V_Si near the HfO2/Si(001) interface, at a depth of 1.7 Å in the Si from interface 1, between its upper (001) surface and HfO2, site bound to 4 Si
functional: TASK
remark: one site in one model; shallow levels aren't counted; the defect moves or rebonds away from this site; includes a wider rearrangement of the stack
stable charge state with the Fermi level at the conduction band minimum of Si: 0.00 e